Computed values

| compound | case | functional | remark | (0/-2) transition level below the conduction band [eV] | (0/-2) transition level above the valence band [eV] |
|---|---|---|---|---|---|
| amorphous InGaZnO<sub>4</sub> containing an O_i defect | peroxide dumbbell when relaxed at charge 0, O–Zn 1.94 Å and O–In 2.19 Å at one end, O–In 2.16/2.20/2.30 Å at the other | HISS | a learned potential made the glass; not checked against measurements, and a related check on crystals missed; one site in one model | 1.13 | 2.37 |